HSE06@PBE predicts that the (1 0 0) face of tetragonal hafnium dioxide (3.6 Å slab) has an ionization energy of 7.43 eV.
r2SCAN+D3(BJ) predicts that the (11-20) face of CuZnSe2 in #160 (4.0 Å slab) has a density of states within about 0.2 eV of the Fermi level of 0.857 states/eV per atom.